Calculated properties

Crystal	System	Method	Remark	Result
TiNBr on N/Ti-terminated TiN(100)	-	rev-vdW-DF2	-	Bader net charge Q_ads -0.52 e; Δφ on adsorption at 1.07 nm² per adsorbate 0.94 eV; highest harmonic vibrational frequency of the adsorbate 764 cm^-1
SiMe2(NMe2)2 adsorbed on hydroxylated anatase TiO2(001), with 4.7 terminal OH per nm²	coverage 0.78 per nm², reacted: SiC6H19N2 (with H from the surface, unbound)	HSE06-D3//r²SCAN+rVV10	not checked against measurements; the real surface's reconstruction is left out; other products may be lower	reaction energy for chemisorption from the gas, with reaction at the surface (negative = exothermic) -1.48 eV
Mo (110), bare	reaction SiH3(NiPr2) → SiH2(NiPr2)* + H* (SiH3(NiPr2) = (diisopropylamino)silane) at a full inhibitor layer of (dimethylamino)trimethylsilane (bound by SiMe3(NMe2) → SiC5H14N* + ½ H2; 2.0 per nm²), supercell area 1.54 nm², p_gas = 10 Pa	transition-state theory on optB88-vdW//r²SCAN+rVV10	not checked against measurements; an upper limit; the inhibitors move aside, over an unknown barrier; with estimated vibrations	log10 of the reactive sticking coefficient at 250 °C 0.0
scission of surface-bound CH₃N(C)CHC into surface-bound CH₃NC and CHC on the Al/Co termination of CoAl(110)	-	rev-vdW-DF2	this method missed its lab check; the program warned about an electronic state; a much lower path may exist	Ea from the adsorbed reactant 1.44 eV
free-standing pristine monolayer h-BN, at 2% biaxial tension	-	HSE06+rVV10 on r²SCAN+rVV10 geometries	-	top filled electronic level, measured from the vacuum level -6.66 eV; ε_LUMO relative to E_vac -1.05 eV
one S atom on free-standing pristine monolayer 1H-WS2	-	r²SCAN+rVV10	bonds of the sheet break open; the guest pulls one of the sheet's atoms from its place; the atom probably desorbs more easily than it passes; changing places with one of the sheet's atoms may be far easier; changing places with one of the sheet's atoms is probably far easier	zero-point correction to the barrier to pass through the sheet from where it lands 0.03 eV
isolated slab with 5 metal-atom layers built from bulk P21/c HfO₂ in the (111) orientation	-3% in-plane biaxial strain, unpassivated	one-shot HSE06 on r²SCAN+rVV10 orbitals and geometries	not checked against measurements; the k-mesh can miss a band edge	ionization energy averaged over both surfaces 8.11 eV; depth of the conduction band minimum below the vacuum level, averaged over both faces 1.97 eV; calculated Eg (counting any surface states) 6.15 eV
W (110), bare	tetrakis(dimethylamido)zirconium adsorbed, 1.13 nm² of surface per supercell	transition-state theory on rev-vdW-DF2//r²SCAN+rVV10	this method missed its lab check on desorption	Arrhenius activation energy Ea,des for desorption of the intact molecule, T = 250 °C 3.55 eV; log10 of the molecular desorption rate constant in s⁻¹ at 150 °C -18.1; log10 of the molecular desorption rate constant in s⁻¹ at 250 °C -10.0; log10 of the molecular desorption rate constant in s⁻¹ at 350 °C -4.5; log10 of the molecular desorption rate constant in s⁻¹ at 450 °C -0.6
B/P co-doped amorphous silica (3 B and 2 P per 14 Si, Si₂₈B₆P₄O₇₅ supercell)	one Xe atom, at one supercell's bottleneck, ringed by 5 Si, 2 B and 7 O atoms and centred 2.01 Å from the nearest atom of the empty host, with a closest Xe–O contact of 2.71 Å	r²SCAN+rVV10	the glass is a bond-switching model; bonds of the glass change; counted from a lower form of the glass	hopping distance for the barrier crossing 4.3 Å; maximum net displacement of a glass atom in the jump over the barrier 1.2 Å; energy barrier for that single jump from its higher-energy side at coarser settings 1.79 eV; activation energy for that single hop out of the deeper well (coarser computational settings) 2.45 eV
Si-terminated bare CoSi₂(111) surface (outermost trilayer Si-Co-Si)	C atom (bonded to 2 H and O, and to Si of the surface) of intact adsorbed HCHO, adsorbed at an areal density of 0.91/nm²	PBEsol ΔSCF on r²SCAN+rVV10 geometries	not checked against measurements	vacuum-referenced C 1s BE shift (adsorbate-free substrate's work function added) from the gas-phase HCHO value for C with bonds to 2 H and O -4.29 eV
hexagonal GaN	chlorine replacing nitrogen (Cl_N)	HSE06	a further charge may be stable	highest stable charge state 2 e; minimum stable charge state 0.00 e
zinc-blende GaSb	silicon replacing gallium (Si_Ga), using elemental reference phases for the atomic chemical potentials	rev-vdW-DF2 with HSE06 band edges	an unsure finite-size correction; not checked against measurements	ΔHf (EF = E_VBM + Eg/2) 1.03 eV; most stable charge state with the Fermi level at midgap 1 e
the reaction AlH3I* → AlH2I* + H* on Al/Sc-terminated Al3Sc(111)	-	harmonic transition-state theory on optB88-vdW//rev-vdW-DF2	the same calculation in rev-vdW-DF2 missed its lab check on barriers; a pose with a barely broken bond is lower; the saddle has no imaginary mode on a rigid slab	log10(kf/s⁻¹) at 200 °C 12.4; log10(kf/s⁻¹) at 300 °C 12.4; log10(kf/s⁻¹) at 400 °C 12.4
gas-phase reaction SiCl(CH3)3 + SiH3OH → Si(CH3)3(OSiH3) + HCl	second reactant: a molecular model of a lone silanol, in its smallest model; surface modeled: silica	transition-state theory with Eckart tunneling on PBE0-D3(BJ)//ωB97X-D3(BJ)	not checked against measurements	log10 k at 100 °C (high-pressure limit, k in cm³ molecule⁻¹ s⁻¹) -29.6; log10 k at 200 °C (high-pressure limit, k in cm³ molecule⁻¹ s⁻¹) -26.5; log10 k at 300 °C (high-pressure limit, k in cm³ molecule⁻¹ s⁻¹) -24.5; log10 k at 400 °C (high-pressure limit, k in cm³ molecule⁻¹ s⁻¹) -23.0
the gas-phase reaction Mn(dmae)2 → Mn(dmae) + dmae	dmae: 2-dimethylaminoethoxo	ωB97M(2)//PBE0-D3(BJ)	not checked against measurements; the functionals disagree widely	reaction enthalpy for bond cleavage at 298 K 427.5 kJ mol⁻¹
otherwise hydrogen-terminated Si(110) surface	reaction SiCl2(g) → SiCl2* (addition to dangling bonds; the Si atom bridges the two sites) at two bonded surface atoms (bare Ge and bare Ge), slab model with a 1.25 nm² lateral cell	HSE06-D3(BJ)//r²SCAN+rVV10	not checked against measurements	reaction energy from separated reactants to product -1.98 eV